DFT (PBE) predicts that the ordered Sr$_{0.5}$Ba$_{0.5}$H$_{2}$ (101) surface in P4/mmm, No. 123 (10.6-Å-thick slab) has an ionization potential of 4.08 eV.